Calculated properties

formula  symmetry  method  birefringence at 589 nm, if that lies below the direct gap  refractive index at 589 nm, if that lies below the direct gap
Cs₂PdS₂  #71  r2SCAN+rVV10 with independent particles and HSE06's gap, at 589 nm  0.760  2.49
CsF5  Imm2  r2SCAN with independent particles and HSE06's gap, at 589 nm  0.667  1.81